Compound & Space group & System & Functional & Remark & Formation energy [eV] \\
\hline
sphalerite (zinc sulphide) & - & neutral Zn monovacancy, 32-atom cell, Zn-rich & LDA & - & 4.08 \\
MoSi$_2$C$_3$ & P3m1 & neutral C monovacancy (site 5 of 6), 48-atom cell, from the pure elements & LDA & doubtful: it includes the strain energy of another functional's geometry & 0.51 \\
Lu$_2$IrAgBi$_2$ & R3m & neutral Bi monovacancy (4-fold site), 24-atom cell, from the pure elements & PET-OMat-S (machine-learned potential) & - & 2.72 \\
Na$_3$SbO$_3$ & I$\bar{4}$3m & neutral Sb monovacancy, 28-atom cell, from the pure elements & AM05 & doubtful: it includes the strain energy of another functional's geometry & 7.95 \\
NbWB$_4$ & P$\bar{6}$m2 & neutral B monovacancy (site 2 of 6), 48-atom cell, from the pure elements & PET-MAD-S 1.6 (machine-learned potential) & - & 2.92 \\
SnSi$_2$ & C2/m & neutral Cu at an interstitial site, 36-atom cell, Sn-rich & PET-OMAD-S (machine-learned potential) & - & 1.16 \\
MoReS$_2$Te$_2$ & Imm2 & neutral interstitial Te, 24-atom cell, from the pure elements & MACE-MPA-0 (machine-learned potential) & - & 3.27 \\
Cu$_2$AlGaS$_4$ & I$\bar{4}$ & neutral antisite Cu on the Al sublattice, 32-atom cell, from the pure elements & r²SCAN+rVV10 & doubtful: it includes the strain energy of another functional's geometry & 2.64 \\
Ag$_2$CeYSe$_4$ & C2/m & neutral Se monovacancy (next to 3 Ag, 1 Ce and 2 Y), 32-atom cell, from the pure elements & MACE-MPA-0 (machine-learned potential) & - & 2.04 \\
SrPbGe$_2$O$_6$ & P4/mmm & neutral interstitial O, 30-atom cell, from the pure elements & SevenNet-l3i5 (machine-learned potential) & - & 0.92 \\
CsMn$_2$P$_2$ & I4/mmm & neutral Mn monovacancy, 25-atom cell, from the pure elements & MACE-MPA-0 (machine-learned potential) & - & 1.81 \\
demicheleite-(Br) (bismuth sulfobromide) & - & neutral antisite S on the Br sublattice, 24-atom cell, from the pure elements & PBE+D3(BJ) & - & 2.13 \\
Au$_2$In$_3$Sn & R3m & neutral Au monovacancy (next to 7 In and 1 Sn), 24-atom cell, from the pure elements & PET-OMAD-S (machine-learned potential) & - & 1.07 \\
A15 Nb3Sn & Pm-3n & neutral Sn vacancy, 32-atom cell, Sn-rich & PET-MAD-S 1.6 (machine-learned potential) & - & 4.31 \\
elpasolite dipotassium sodium hexafluoroaluminate & - & neutral Al monovacancy, 40-atom cell, from the pure elements & PBEsol & - & 17.02 \\
rutile-type zinc fluoride & - & neutral interstitial F, 24-atom cell, F-rich & r2SCAN & - & 1.17 \\